Crystal & System & Functional & Remark & Result \\
\hline
Ir(111), with a quarter layer of O in fcc hollows (2×2) & surface Ir atom (bonded to 9 Ir, and to C of the adsorbate; 1.1 Å below the adsorbate-free surface's top heavy atom) beside intact adsorbed CoCp(CO)2, coverage 0.98 per nm² & PBEsol ΔSCF on r2SCAN+rVV10 geometries & its lab check passed, but had no case like this; partly dissociated, with a bond stretched by over 18%; at best metastable, as a reacted form is lower; a bond of the surface opens & Fermi-referenced Ir 4f7/2 XPS binding energy calibrated to a single measured peak 60.86 eV; ΔBE(Ir 4f7/2) vs. the substrate peak 0.05 eV \\
the aqueous cleavage of the Si-Si bond of Si(SiH3)(SnH3)(OH)-SiH3 (a cluster model of SiGeSn) by HF & 3 further explicit waters, etchant at 1 mol/L, associative path & B3LYP-D4/C-PCM & this method missed its lab check; a structure keeps a stray imaginary mode & free-energy increase ΔG at 25 °C between the two states identified by ωB97M-V as setting the barrier 110.9 kJ mol⁻¹ \\
clean Ru(0001) & (cyclopentadienyl)tris(dimethylamido)hafnium adsorbed on a full inhibitor layer of iodoethane (bound by EtI → C2H4* + I* + ½ H2; 2.5 per nm²), less one molecule per cell,, 1.57 nm² supercell, gas pressure 10 Pa & transition-state theory on optB88-vdW//r2SCAN+rVV10 & not checked against measurements; with estimated vibrations & lg θ_eq for molecular adsorption at 250 °C, with no reactions considered -1.5 \\
HF/AcOH-induced Si–O scission in Si(OSiH3)3-OH (a cluster mimicking SiO2) in aqueous medium & associative reaction path, 1 M etchant as a preformed complex, 3 added explicit waters & r2SCAN-D4/SMD//B3LYP-D4 & this method missed its lab check; the change with temperature is unreliable & common logarithm of the transition-state theory (TST) rate per bond per second with 1 molar pre-associated etchant at 80 °C 4.3 \\
dissociation of adsorbed AlH(CH3)Cl into Al(CH3)Cl* and H* on Al-terminated Al3Ta(110) & - & RPBE//rev-vdW-DF2 & this method puts whole depositions too far uphill & reaction energy with each species adsorbed separately 0.61 eV \\
amorphous SiO2 with 4.1 OH per nm² & reaction O-[C6H15Si]* + HfCp(NMe2)3 → O-Hf(C5H5)(NMe2)2* + [C6H15Si]NMe2 (HfCp(NMe2)3 = (cyclopentadienyl)tris(dimethylamido)hafnium) at a full inhibitor layer of butyl(dimethylamino)dimethylsilane (bound by SiMe2(nBu)(NMe2) + H* → SiC6H15* + C2H7N; 2.1 per nm²), less one molecule per cell,, 1.45 nm² cell, gas at 10 Pa & transition-state theory on r2SCAN+rVV10 & not checked against measurements; from a constrained structure, not a true saddle; one patch of a glass that a learned potential made; the separated products may be too high; the slab has a lower form; with estimated vibrations & log10 of the net turnover frequency in s⁻¹ at 150 °C, neglecting competing reactions -14.1; log10 of the net turnover frequency in s⁻¹ at 250 °C, neglecting competing reactions -12.1; log10 of the net turnover frequency in s⁻¹ at 350 °C, neglecting competing reactions -10.7 \\
regular O atom near the interface of amorphous Al2O3 on β-Ga2O3(-201) & 3.4 Å into the amorphous Al2O3 from interface 2, total charge +1, reaction: O-H → H on another O, sought towards the channel's middle & DFT (r2SCAN) & one path at one site in one model; the products have a lower arrangement; not checked against measurements & E_a,rev 0.31 eV; reaction energy 0.23 eV \\
dissociation of adsorbed SiH2Br2 into SiH2Br* and Br* on Si-terminated t-MoSi2(112) (tetragonal) & - & harmonic transition-state theory on optB88-vdW//rev-vdW-DF2 & the same calculation in rev-vdW-DF2 missed its lab check on barriers & log10 of the forward rate coefficient in s⁻¹ at 200 °C 9.2; log10 of the forward rate coefficient in s⁻¹ at 300 °C 9.7; log10 of the forward rate coefficient in s⁻¹ at 400 °C 10.1; log10 of the reverse rate constant in s⁻¹ at 300 °C, per site at unit coverages -1.7; common logarithm of the reaction probability per molecule striking the surface from the gas at 300 °C -2.2 \\